Calculations on a surface Zr atom (bonded to 8 O; 1.9 Å below the adsorbate-free surface's top heavy atom) beside intact adsorbed CF3COOH on hydroxylated monoclinic ZrO₂(1̄11) surface (4.5 bridging OH/nm²) (coverage 0.75 per nm²) with PBEsol ΔSCF on r2SCAN+rVV10 geometries (remark: its lab check passed, but had no case like this; at best metastable, as a reacted form is lower; a bond of the surface opens; less sure for a transition metal in a compound) yield a ΔEB(Zr 3d5/2) relative to the substrate line of 0.19 eV.